First-principles data

compound & symmetry & theory & remark & mixing energy relative to Ni$_4$AgCuSn$_2$ and Ni$_4$AgCuSb$_2$ in the P4/mmm structure [meV per atom] \\
\hline
Ni$_4$AgCuSnSb & I-4m2 & PBEsol & doubtful: the cell and its end members may not have kept one structure & -7.233 \\
Ni$_8$Ag$_2$Cu$_2$SnSb$_3$ & I4/mmm & PBEsol & doubtful: the cell and its end members may not have kept one structure & 0.956 \\